Simulation summary

HSE06 with spin-orbit coupling gives Bi4Te3S3 (R3m) a HSE06 band gap reduction due to spin-orbit coupling of 0.74 eV.
HSE06 with spin-orbit coupling predicts that A15 BiNb3 has a HSE06 band gap reduction due to spin-orbit coupling of 0.00 eV.